compound, case, functional, remark, result
C2H5* → CH3* + CH2* on Mo(110), -, rev-vdW-DF2, this method missed its lab check, energy barrier for the surface reaction from the adsorbed initial state 1.25 eV
reaction Ni(CH3CH(CH3)NCHCHNC(CH3)CH3)(iPr-dad)* → Ni(iPr-dad)* + CH3CH(CH3)NCHCHNC(CH3)CH3* on Al/Ni-terminated NiAl(110), "iPr-dad: 1,4-diisopropyl-1,4-diazabutadiene", optB88-vdW//rev-vdW-DF2, "the same calculation in rev-vdW-DF2 missed its lab check; the barrier may be far too high, as the path may not begin at the reactant's lowest pose", energy barrier for the surface reaction from the adsorbed initial state 0.89 eV
the reaction CCCHCHCCC* → CCHCHCC* + C2* on Ru(0001), -, r2SCAN+rVV10//rev-vdW-DF2, "the same calculation in rev-vdW-DF2 missed its lab check; the barrier may be too low, as DFT didn't follow the whole path", energy barrier for the surface reaction from the adsorbed initial state 1.25 eV
reaction SiF3CH3* → CH3* + SiF3* on Si-terminated PtSi(011) (axes b < a < c), -, rev-vdW-DF2, this method missed its lab check, energy barrier for the surface reaction from the adsorbed initial state 1.66 eV; TS energy vs. gas-phase reactant 1.36 eV
the reaction CH2NH2* → CH2NH* + H* on Si-terminated IrSi(011) (axes b < a < c), -, RPBE//rev-vdW-DF2, -, energy barrier for the surface reaction from the adsorbed initial state 1.03 eV
reaction Al(iPr-amd)* → Al* + iPr-amd* on Cu(111), "iPr-amd: N,N'-diisopropylacetamidinate", rev-vdW-DF2, this method missed its lab check, energy barrier for the surface reaction from the adsorbed initial state 1.91 eV
Ir(211): cyclo[CCCHCHCHCH]* → cyclo[CCCCHCHCH]* + H*, -, r2SCAN+rVV10//rev-vdW-DF2, the same calculation in rev-vdW-DF2 missed its lab check, energy barrier for the surface reaction from the adsorbed initial state 1.15 eV
reaction iPr-dad* → 2 CH3CH(CH3)NCH* on Al/Co-terminated CoAl(110), "iPr-dad: 1,4-diisopropyl-1,4-diazabutadiene", RPBE//rev-vdW-DF2, -, energy barrier for the surface reaction from the adsorbed initial state 0.34 eV; TS energy vs. gas-phase reactant -0.57 eV
CH3CHCH* dissociation to CH2CHCH* + H* on the IrAl(110) surface exposing both Al and Ir, -, r2SCAN+rVV10//rev-vdW-DF2, the same calculation in rev-vdW-DF2 missed its lab check, energy barrier for the surface reaction from the adsorbed initial state 0.98 eV
the reaction SiH2Cl* → SiH2* + Cl* on Si-terminated C49-TiSi2(021) (axes a < c < b), -, r2SCAN+rVV10//rev-vdW-DF2, the same calculation in rev-vdW-DF2 missed its lab check, energy barrier for the surface reaction from the adsorbed initial state 0.63 eV
CH2C* → CH2* + C* on Ni/Si-terminated NiSi(111), -, RPBE//rev-vdW-DF2, the saddle has no imaginary mode on a rigid slab, energy barrier for the surface reaction from the adsorbed initial state 2.24 eV
bond scission of adsorbed Al(C2H5)Cl2 that gives AlCl2* and C2H5* on the Al-terminated (110) surface of Al3Ta, -, RPBE//rev-vdW-DF2, the saddle is mainly another motion than the bond's breaking, energy barrier for the surface reaction from the adsorbed initial state 0.68 eV; TS energy vs. gas-phase reactant -0.40 eV
CH3NH2* → CH2NH2* + H* on the Sc/Si-terminated ScSi(010) surface (lattice constants c < a < b), -, RPBE//rev-vdW-DF2, the program warned about an electronic state, energy barrier for the surface reaction from the adsorbed initial state 1.42 eV
dissociation of adsorbed SiBrI3 into SiBrI2* and I* on Si-terminated t-WSi2(112) (tetragonal), -, optB88-vdW//rev-vdW-DF2, the same calculation in rev-vdW-DF2 missed its lab check; an adsorbate has partly split, energy barrier for the surface reaction from the adsorbed initial state 0.05 eV
CH3CH2CH3* ⟶ CH3CH2CH2* + H* dissociation on the mixed Ru/Si-terminated (110) facet of RuSi (CsCl type), -, RPBE//rev-vdW-DF2, "the reactant is unbound in this method, so this means little", energy barrier for the surface reaction from the adsorbed initial state 1.38 eV
Rh(211): cyclo[CH2CH2CH2CHCH]* → cyclo[CH2CH2CHCHCH]* + H*, -, r2SCAN+rVV10//rev-vdW-DF2, the same calculation in rev-vdW-DF2 missed its lab check; the slab's lower magnetic state isn't used, energy barrier for the surface reaction from the adsorbed initial state 0.22 eV; TS energy vs. gas-phase reactant -1.96 eV